Simulation summary

Calculations on Mg3AuN (#221) with r²SCAN yield a DOS near E$_F$ (about ±0.2 eV) of 0.259 states/eV per atom, an unscreened plasma energy averaged over polarisation directions of 5.128 eV and a direction-averaged ρλ of 15.34 10⁻¹⁶ Ω m².